With PBE, we obtain for RuRh (space group P2/m) a cell parameter a of 6.401 angstrom, a lattice constant b of 2.724 angstrom, a unit cell dimension c of 6.415 angstrom, a density ρ of 12.16 g/cm3, a mean nearest-neighbour (NN) spacing of 2.636 angstrom and a β angle of the conventional unit cell of 94.85 °. With PBE, we obtain for Ga4P3Sb (space group Amm2) (+0.5% uniaxial strain along [100]) a cell parameter a of 4.034 angstrom, a lattice constant b of 8.050 angstrom, a unit cell dimension c of 11.37 angstrom, a density ρ of 4.439 g/cm3, a mean nearest-neighbour (NN) spacing of 2.422 angstrom and a minimum first-shell coordination distance d_min of P of 2.370 angstrom. Measurements on InN (P63mc) find a = 3.53 Å (300 K) and a density of 6810 kg/m³ (wurtzite, 300 K). Calculations on wurtzite InN (space group #186) with PBE yield a cell parameter a of 3.583 angstrom, a unit cell dimension c of 5.791 angstrom, a density ρ of 6.646 g/cm3, a mean nearest-neighbour (NN) spacing of 2.184 angstrom, a minimum first-shell coordination distance d_min of In of 2.184 angstrom and a distance from In to its farthest first-shell neighbor of 2.193 angstrom. With PBE, we obtain for tetragonal Ba2HfZrO6 (space group #123) a cell parameter a of 5.966 angstrom, a unit cell dimension c of 4.218 angstrom, a density ρ of 7.082 g/cm3 and a mean nearest-neighbour (NN) spacing of 2.278 angstrom. Calculations on rhombohedral Al2NP (space group #160) with PBEsol yield a cell parameter a of 3.447 angstrom, a unit cell dimension c of 17.44 angstrom, a density ρ of 2.747 g/cm3 and a mean nearest-neighbour (NN) spacing of 2.027 angstrom. With rVV10, we obtain for Ge2SSe (space group Pmn21) (at 3 GPa) a cell parameter a of 3.807 angstrom, a lattice constant b of 10.66 angstrom, a unit cell dimension c of 4.283 angstrom, a density ρ of 4.897 g/cm3, a mean nearest-neighbour (NN) spacing of 2.523 angstrom and a minimum first-shell coordination distance d_min of S of 2.457 angstrom. Calculations on monoclinic CsLuC2O6 (space group #15) (-1% uniaxial strain along [100]) with r2SCAN yield a cell parameter a of 8.914 angstrom, a lattice constant b of 9.834 angstrom, a unit cell dimension c of 7.492 angstrom, a density ρ of 4.686 g/cm3, a mean nearest-neighbour (NN) spacing of 1.549 angstrom and a minimum first-shell coordination distance d_min of O of 1.286 angstrom. Calculations on monoclinic Ag3CuIn2Sn2 (space group #6) (+1.6% biaxial strain in the (100) plane) with PBE yield a cell parameter a of 5.650 angstrom, a lattice constant b of 4.475 angstrom, a unit cell dimension c of 6.858 angstrom, a density ρ of 8.184 g/cm3, a mean nearest-neighbour (NN) spacing of 2.799 angstrom and a minimum first-shell coordination distance d_min of Sn of 2.764 angstrom.